Calculated properties

beta-Si$_3$N$_4$ (10$\bar{1}$0) (clean surface), Ru atom (bonded to 10 C, and to Si of the surface) of intact adsorbed RuCp2, 0.76 nm⁻² coverage by HSE06 ΔSCF on r2SCAN+rVV10 geometries (remark: not checked against measurements; less sure, as electrons probably drifted into a level that the hole pulls down; less sure for a transition metal in a compound) => core-level Ru 3d5/2 binding-energy shift (relative to Ru bonded to 10 C in gaseous RuCp2) 2.22 eV
H in an interstitial position in amorphous In-Ga-Sn-Zn oxide (In:Ga:Sn:Zn = 2:1:1:2) by HSE06 (relaxed in HSE06) (remark: a learned potential made the glass; not checked against measurements; the RPA puts such levels lower in energy; some of its traps are shallow in r2SCAN, and may ionise in a larger cell) => standard deviation over sites of the transition level (+1/-1) 0.22 eV, standard deviation over sites of the transition level (+1/-1, after any downhill hop at each charge) 0.23 eV
ruthenium substituted for aluminum at the coincidence interface of RuAl(110) and oxygen-terminated alpha-quartz SiO$_2$(0001), substituting for Al 0.6 Å from the interface plane, one antisite atom per 1.26 nm², matched at 10:6 surface cells, rotated by 0°, SiO$_2$ strained by 1.1% and -1% by r²SCAN (remark: not checked against measurements; an idealized interface, with no sites tried inside the SiO2; the partner has distorted; the host has moments that may be an artifact; the interface was relaxed in a higher electronic state) => segregation energy from a substitutional site in bulk RuAl (negative if bound) 0.17 eV
tungsten mononitride (Pm$\bar{3}$m), helium trapped by the tungsten vacancy, He adjacent to 4 N by r²SCAN => vibrational energy ħω of He in the fixed host (lowest of three modes) 53 meV, vibrational energy ħω of He in the fixed host (middle of three modes) 83 meV, vibrational energy ħω of He in the fixed host (highest of three modes) 83 meV
the reaction Ni(CH2CHCH2)* + H* → Ni* + CH3CHCH2* on Ni(111) by rev-vdW-DF2 (remark: the saddle is only one stage's, and another may be higher; DFT didn't follow the whole path) => Ni-C distance in the transition state (breaking bond) 1.96 Å, C-H distance in the transition state (forming bond) 1.75 Å, magnitude of the transition state's imaginary frequency (rigid slab) 573 cm-1, net Bader charge on the adsorbate in the transition state -0.13 e, zero-point correction to the forward barrier -0.06 eV
clean Mo(110), C atom (bonded to 3 H and C; one of 6 alike) of intact adsorbed SiH2(NHtBu)2, 0.65 nm⁻² coverage by PBEsol ΔSCF on r2SCAN+rVV10 geometries (remark: its lab check passed, but had no case like this; at best metastable, as a reacted form is lower) => core-level C 1s binding energy (from the Fermi level, calibrated to one measured line) 284.61 eV
tungsten carbide (P$\bar{6}$m2), unsupported nanowire of diameter 1.86 nm with its axis along [2$\bar{1}$$\bar{1}$0], made, modeled as a periodic W$_{38}$C$_{38}$ cell of 76 atoms by RPBE on rescaled r2SCAN geometries => density of states at the Fermi level 0.361 states/(eV atom)
bare AlN(10-10), Cl atom (in Cl3Si; bonded to Si; Cl-Si 2.02 Å; one of 2 alike) of the adsorbed product of the step Si2Cl6 → SiCl3* + SiCl3* (SiCl3 = trichlorosilyl), coverage 1.08 per nm² by r2SCAN ΔSCF on r2SCAN+rVV10 geometries (remark: not checked against measurements; the product may have lower forms) => core-level Cl 2p3/2 binding-energy shift (relative to Cl bonded to Si in gaseous Si2Cl6) -1.32 eV, initial-state part of the Cl 2p3/2 shift (relative to Cl bonded to Si in gaseous Si2Cl6) -0.21 eV, final-state (screening) part of the Cl 2p3/2 shift (relative to Cl bonded to Si in gaseous Si2Cl6) -1.11 eV
unsupported (001) nanosheet comprising 6 cationic layers of m-Hf$_{0.5}$Zr$_{0.5}$O$_2$ (P21/c), planes alternating Hf and Zr, 2×1 in-plane supercell, unpassivated, 2 Ga substituting Hf plus 1 O vacancy per 53 Å² surface cell, dopants in the top cation layer at the lower-vacuum-level face of the undoped film by r2SCAN+rVV10 (remark: not checked against measurements) => mean change on doping in the bond vectors of cation layer 1 (counted from the face with the higher vacuum level before doping) 0.01 Å, mean change on doping in the bond vectors of cation layer 2 (counted from the face with the higher vacuum level before doping) 0.02 Å, mean change on doping in the bond vectors of cation layer 3 (counted from the face with the higher vacuum level before doping) 0.03 Å, mean change on doping in the bond vectors of cation layer 4 (counted from the face with the higher vacuum level before doping) 0.08 Å, mean change on doping in the bond vectors of cation layer 5 (counted from the face with the higher vacuum level before doping) 0.28 Å, mean change on doping in the bond vectors of cation layer 6 (counted from the face with the higher vacuum level before doping) 0.64 Å
reaction Ir(acac)3(g) + 9 H2O(g) → Ir(s) + 15 CO(g) + 39/2 H2(g), acac: acetylacetonate by RPBE//rev-vdW-DF2 (remark: this method missed its lab check, putting depositions too far uphill) => electronic reaction energy 20.56 eV, reaction free energy with each gas at 1 bar (200 °C) -0.13 eV, reaction free energy with each gas at 1 bar (300 °C) -3.47 eV, reaction free energy with each gas at 1 bar (400 °C) -6.85 eV
zinc-blende GaAs (F-43m), Os on Ga's site, charge 0, spin 1/2, about C3v symmetry, nucleus: Ga with 4 As at 2.45 Å, 8.09 Å from the atom with the most spin, mean of 3 alike by r2SCAN on HSE06 geometries (remark: sensitive to the k-mesh) => net spin on the atom (in its Voronoi cell) 0.006 electrons
Y,Ti-codoped polar orthorhombic (Pca2_1) HfO$_2$ with Y on 12.5% and Ti on 6.25% of the cation sites and compensating vacancies on 3.12% of the O sites, mechanically free, single SQS configuration Hf$_{26}$Y$_4$Ti$_2$O$_{62}$, uniform polarization flip, spacer layers turn polar and polar layers turn into spacers by GGA-PBEsol (remark: the same calculation in r2SCAN+rVV10 missed its lab check; the polar phase is strongly distorted; real films switch at far lower fields) => intrinsic coercive field from the path's steepest slope (forward) 13.4 MV/cm, intrinsic coercive field from the path's steepest slope (backward) 4.3 MV/cm